First-principles data

Formula & Space group & Method & Remark & Result \\
\hline
Ca3GeCl8 & R-3m & r2SCAN+rVV10 & - & electron density-of-states effective mass 1.3 m_e; conduction band effective density of states N_c at 300 K 3.7e+19 cm^-3; spacing of the two lowest CBs 0.73 eV; m_h* 2.3 m_e; valence-band density-of-states effective mass 8.3 m_e; effective density of states at the valence band edge at 300 K 6e+20 cm^-3 \\
Mg4PtAg & C2/m & r²SCAN & - & calculated energy gap 0.00 eV \\
SrScBi2 & R-3m & r2SCAN+rVV10 & - & λ at the reflectance dip 410 nm; reflectance at the dip minimum 30 % \\
Mg3PdAu12 & P4/mmm & r²SCAN & - & calculated energy gap 0.00 eV \\
CaRu2B2 & I4/mmm & r²SCAN & - & electron occupation of the 4d subshell per ruthenium atom 7.4; band center ε_4d − E_F of occupied Ru states -2.81 eV; electron occupation of the 2p subshell per boron atom 2.3; band center ε_2p − E_F of occupied B states -3.47 eV \\
Sc3Mg2In & P-3m1 & r²SCAN & - & Sc 3d projected DOS at the Fermi level (states/eV per Sc atom) 1.24; In 5s projected DOS at the Fermi level (states/eV per In atom) 0.008; In 5p projected DOS at the Fermi level (states/eV per In atom) 0.20 \\
Na2MgZr2Se6 & C2/m & r2SCAN+rVV10 & - & electron density-of-states effective mass 1.1 m_e; conduction band effective density of states N_c at 300 K 2.9e+19 cm^-3; spacing of the two lowest CBs 0.32 eV; m_h* 0.60 m_e; valence-band density-of-states effective mass 1.5 m_e; effective density of states at the valence band edge at 300 K 4.4e+19 cm^-3 \\
CaCu4Zn8 & I4/mmm & r²SCAN & - & electron occupation of the 3d subshell per copper atom 9.8; band center ε_3d − E_F of occupied Cu states -3.40 eV; electron occupation of the 3d subshell per zinc atom 10; band center ε_3d − E_F of occupied Zn states -7.61 eV \\
ScIrPdIn & F-43m & r²SCAN & - & Ir–In nearest-neighbor distance 2.81 Å; Sc–Ir nearest-neighbor distance 2.81 Å; Sc–Pd nearest-neighbor distance 2.81 Å \\
Nb2S3 & C2/m & r²SCAN & metallic, and in good metals electrons carry most of the heat & B/G ratio 1.70; longitudinal speed of sound 5.66 km s⁻¹; transverse wave speed c_T 3.25 km s⁻¹; Debye velocity 3.61 km s⁻¹; T_Debye 410 K; κ_min 0.98 W m⁻¹ K⁻¹ \\
RbPaH2Cl8 & P-1 & r2SCAN+rVV10 & - & hole effective mass at 3° from [1−1−1] 2.2 m_e; hole effective mass at 16° from [101] 7.3 m_e; hole effective mass at 17° from [11−1] 14 m_e \\
CsRb2OCl & Amm2 & r2SCAN+rVV10 shifted to the HSE06 gap & - & calculated absorption threshold measured from the band-gap energy 0.28 eV; E_onset (direct absorption, α = 10/μm) 4.63 eV; α_dir(589 nm) 1.1 per μm; maximum theoretical PV efficiency for a 0.5-micrometer-thick absorber (direct absorption only) 18.1 % \\